Crystal & Case & Theory & Remark & C_Q(¹⁷O) [MHz] \\
\hline
reduced-density amorphous InGaZnO₄ (ρ = 4.75 g cm⁻³) & O atom (bonded to 1 In and 2 Zn; to 2 In and 2 Zn without the defect; 2.21 Å from the defect) at interstitial H (charge -1; as a hydroxyl; nearest metals In at 2.5 Å, Zn at 2.6 Å, In at 2.8 Å, Zn at 2.8 Å and Zn at 2.8 Å) & HSE06 on r²SCAN geometries & such values missed their lab check; a learned potential made the glass; metals trap two of the electrons, and in HSE06 such forms are almost never as stable as charge +1; includes a lasting rearrangement of the glass & -3.77 \\